Calculations on the reaction HfCp(NMe2)3 → Hf(C5H5)(NMe2)2* + NMe2* (HfCp(NMe2)3 = (cyclopentadienyl)tris(dimethylamido)hafnium) on amorphous HfO2 surface with 6.7 F atoms per nm² (1.19 nm² cell) with ωB97M-V//r²SCAN+rVV10 (remark: not checked against measurements; one patch of a glass that a learned potential made; the slab has a lower form) yield a ΔEr for forming the adsorbed products from the non-interacting reactants, with the surface annealed of -2.62 eV. With r²SCAN+rVV10, we obtain for H2 adsorbed on a full inhibitor layer of octylphosphonic acid (bound by OctPO3H2 + OH* → PC8H18O3* + H2O; 4.1 per nm²) on amorphous SiO2 with 4.1 OH per nm² (1.45 nm² cell) (remark: one patch of a glass that a learned potential made; the reference surface relaxed to a lower form; the slab has a lower form) a change in the cell's dipole moment on adsorption (positive if its positive end points outward) of 0.00 e Å, a ZPE correction to E_ads of 0.07 eV and an entropy of adsorption in the harmonic approximation at 250 °C and 1 bar of -84 J/(mol K). Calculations on the reaction C2H2N3* + H2O → triazole + OH* at a full inhibitor layer of 1,2,4-triazole (bound by triazole → C2H2N3* + ½ H2; 5.4 per nm²) on Cu (111), bare (1.48 nm² cell) with RPBE//r²SCAN+rVV10 (remark: r2SCAN+rVV10 missed its lab check on layers' densities and losses) yield a reaction energy from the separated reactants to the separated products of -0.68 eV. Calculations on the reaction C8H20NSi* → CH2* + C7H18NSi* at a full inhibitor layer of (tert-butyl)(dimethylamino)dimethylsilane (bound by SiMe2(tBu)(NMe2) → SiC8H20N* + ½ H2; 2.0 per nm²) on W (110), bare (1.48 nm² cell) with r²SCAN+rVV10 (remark: this method missed its lab check on layers' densities and losses; the products may lie far above their lowest places) yield an E_rxn, adsorbed final state of -0.14 eV. Calculations on the reaction MoCl5 → MoCl5* (between the inhibitors) at a full inhibitor layer of hexanethiol (bound by HexSH → C6H13S* + ½ H2; 5.9 per nm²), less one molecule per cell, on Mo (110), bare (1.54 nm² cell, gas at 10 Pa) with transition-state theory on optB88-vdW//r²SCAN+rVV10 (remark: not checked against measurements; from a constrained structure, not a true saddle; the inhibitors move aside, over an unknown barrier; the reference layer relaxed to a lower form; the top may be a constrained point on the way into the layer; with estimated vibrations) yield a decadic logarithm of the reaction probability per incident molecule at 400 °C of 0.0. With transition-state theory on r²SCAN+rVV10, we obtain for the reaction MoCl5 → MoCl4* + Cl* at a full inhibitor layer of isopropanol (bound by iPrOH → C3H7O* + ½ H2; 5.0 per nm²) on bare (100) face of TiN (1.78 nm² cell, gas at 10 Pa) (remark: not checked against measurements; a product has no bond to the surface, and might desorb; each molecule is taken to wait as the bound ion; from a constrained structure, not a true saddle; with estimated vibrations) a log10 of the reverse rate constant in s⁻¹ at 400 °C of 10.0. Calculations on H2O adsorbed on a full inhibitor layer of 3-hexyne (bound by hexyne + H* → C6H11*; 2.7 per nm²) on a-MoO3 with 4.1 OH/nm² (Mo native oxide model) (1.46 nm² cell) with HSE06-D3(BJ)//r²SCAN+rVV10 (remark: r2SCAN+rVV10 missed its lab check on layers' densities and losses; one patch of a glass that a learned potential made) yield a non-dissociative adsorption energy (negative if bound) of -0.75 eV. Calculations on bis(ethylcyclopentadienyl)ruthenium adsorbed on a full inhibitor layer of (dimethylamino)trimethylsilane (bound by SiMe3(NMe2) → SiC4H12N* + CH3*; 1.1 per nm²) on pristine W-terminated WC(0001) surface (0.88 nm² cell) with transition-state theory on rev-vdW-DF2//r²SCAN+rVV10 (remark: not checked against measurements; crowded by its periodic images; with estimated vibrations) yield an Arrhenius activation energy for molecular desorption (250 °C) of 0.75 eV, a decadic logarithm of the molecular desorption rate constant in s⁻¹ at 150 °C of 9.3, a decadic logarithm of the molecular desorption rate constant in s⁻¹ at 250 °C of 11.0 and a decadic logarithm of the molecular desorption rate constant in s⁻¹ at 350 °C of 12.2. With rev-vdW-DF2//r²SCAN+rVV10, we obtain for the reaction MoO2Cl2 → MoOCl2* + O* at a full inhibitor layer of aniline (bound by aniline → C6H6N* + ½ H2; 3.3 per nm²) on bare Ru(10-10) (0.92 nm² cell) (remark: not checked against measurements; an unconfirmed saddle; its electronic state is in doubt; r2SCAN+rVV10's magnetism here may be an artefact; the inhibitors move aside, over an unknown barrier) an energy of the transition state with respect to the separated reactants of -1.29 eV and a transition-state energy difference between the inhibited and uninhibited surfaces (inhibited − uninhibited, each at its best site) of 2.46 eV. Calculations on the reaction O-[C3H9Si]* + AlMe2(OiPr) → O-AlMe(OiPr)* + [C3H9Si]Me (AlMe2(OiPr) = isopropoxodimethylaluminium) at a full inhibitor layer of (dimethylamino)trimethylsilane (bound by SiMe3(NMe2) + H* → SiC3H9* + C2H7N; 2.7 per nm²) on a-Al2O3 slab with 7.2 surface OH per nm² (1.11 nm² cell, gas at 10 Pa) with transition-state theory on HSE06-D3(BJ)//r²SCAN+rVV10 (remark: not checked against measurements; one patch of a glass that a learned potential made; the slab has a lower form; with estimated vibrations) yield a lg(r_net / s⁻¹) per site, competing pathways excluded, T = 150 °C of -7.2, a lg(r_net / s⁻¹) per site, competing pathways excluded, T = 250 °C of -6.7 and a lg(r_net / s⁻¹) per site, competing pathways excluded, T = 350 °C of -6.3. With r²SCAN+rVV10, we obtain for the reaction C5H13O3Si* + H* → C5H14O3Si at a full inhibitor layer of trimethoxy(propyl)silane (bound by Si(nPr)(OMe)3 + H* → SiC5H13O2* + CH4O; 2.0 per nm²) on native oxide of tungsten, modeled as amorphous WO3 with 4.1 OH per nm² (1.46 nm² cell) (remark: one patch of a glass that a learned potential made; the reference surface relaxed to a lower form) a dTS(H–O) of the bond formed in the reaction of 1.26 angstrom, a dTS(O–H) of the bond cleaved in the reaction of 1.26 angstrom, a dTS(O–W) of the bond cleaved in the reaction of 2.17 angstrom, a lower bound for the imaginary normal-mode frequency of the first-order saddle point of 1229 cm-1 and an Ea(with ZPE) − Ea(without ZPE) of -0.12 eV. Calculations on the reaction O-[C3H9Si]* + MoCl5 → O-MoCl4* + [C3H9Si]Cl at a full inhibitor layer of (dimethylamino)trimethylsilane (bound by SiMe3(NMe2) + H* → SiC3H9* + C2H7N; 3.4 per nm²) on silicon (100)-(2×1) surface in which every dimer carries one OH group and one hydrogen atom (OH always on the same side of the row) (1.18 nm² cell, gas at 10 Pa) with transition-state theory on HSE06-D3(BJ)//r²SCAN+rVV10 (remark: not checked against measurements; an electron may have moved between the precursor and the surface; from a constrained structure, not a true saddle; its electronic state is in doubt; the final products' energy is unknown; with estimated vibrations) yield a lg(r_net / s⁻¹) per site, competing pathways excluded, T = 250 °C of -38.6, a lg(r_net / s⁻¹) per site, competing pathways excluded, T = 400 °C of -30.1 and a lg(r_net / s⁻¹) per site, competing pathways excluded, T = 550 °C of -24.6.